Simulation summary

At the r2SCAN+rVV10 level, one O atom on a suspended h-BN monolayer with a N-centred tetravacancy (the N and its three nearest neighbours removed) (translocation transition state) (remark: bonds of the sheet break open) shows a harmonic wavenumber of the guest with the sheet held still (highest mode) of 804 cm-1 and a harmonic wavenumber of the guest with the sheet held still (2nd highest mode) of 718 cm-1. At the r2SCAN+rVV10 level, a single P atom on free-standing monolayer 1H-MoS$_{2}$ with O substituting one S in the top layer (translocation transition state) (remark: bonds of the sheet break open) shows a harmonic wavenumber of the guest with the sheet held still (highest mode) of 589 cm-1, a harmonic wavenumber of the guest with the sheet held still (2nd highest mode) of 343 cm-1 and a harmonic wavenumber of the guest with the sheet held still (3rd highest mode) of 285 cm-1.